In3AlP4 (R-3m), at 6 GPa by AM05 (remark: doubtful: the k-mesh, or the interpolation on it, may be too coarse) -> DOS near E_F (about ±0.2 eV) 0.441 states/eV per atom
MgTiRh4Zn2 (P4/mmm), +3.6% shear strain between [100] and [001] by DFT-HSE06 -> DOS near E_F (about ±0.2 eV) 0.292 states/eV per atom
U2TlSe6 (Immm) by DFT (LDA) -> DOS near E_F (about ±0.2 eV) 1.645 states/eV per atom, spin polarization near E_F 92.18 %, highest spin magnetic moment among all atomic sites 1.669 μB
ZnZrPd2 (P63/mmc), on the lattice of MgZrPd2 by vdW-DF-cx -> DOS near E_F (about ±0.2 eV) 0.593 states/eV per atom
TiCo3Al5 (Imm2), on the lattice of TiPt3Al5 by MS2 -> DOS near E_F (about ±0.2 eV) 0.823 states/eV per atom
Ba2MgAgAl4 (C2/m), +1.6% uniaxial strain along [010], other dimensions held by DFT-PBEsol -> DOS near E_F (about ±0.2 eV) 0.716 states/eV per atom, energy relative to the unstrained structure 1.904 meV atom⁻¹, uniaxial stress (+ tensile, − compressive) 1.344 GPa
Pt2Ga (P63/mmc) by HLE17 -> DOS near E_F (about ±0.2 eV) 0.216 states/eV per atom
PbSiGe2 (Pmm2), -1.5% biaxial strain in the (001) plane by DFT-PBEsol -> DOS near E_F (about ±0.2 eV) 0.141 states/eV per atom, energy relative to the unstrained structure 3.455 meV atom⁻¹, mean in-plane stress (negative in compression) -1.407 GPa